{"compound": "shorted metal-ferroelectric-metal structure of Pca2_1 Hf0.5Zr0.5O2(111) with Ru(0001) as top and bottom electrodes", "system": "6 cation planes thick, ordered alloy, hcp Ru strained to fit the film, abrupt single-domain model, polarization counted from cubic fluorite, with Pt in place of the metal of the electrode's first plane at its top interface, polarized away from the top interface, at the interface that the polarization points toward", "method": "r²SCAN+rVV10", "remark": "not checked against measurements", "number of contacts per unit area between film Hf and electrode Ru atoms [per nm²]": 13.3, "minimum d(Hf–Ru) across the interface (film Hf, electrode Ru) [Å]": 3.01, "average Hf(film)–Ru(electrode) contact distance [Å]": 3.31}